formula; space group; theory; remark; energy per atom referenced to the P6422 structure [meV atom⁻¹]
intermetallic TaAl2; Pnma; AM05; doubtful: it includes the strain energy of another functional's geometry; -219.0
VSi2; Fm-3m; LDA; doubtful; 758.2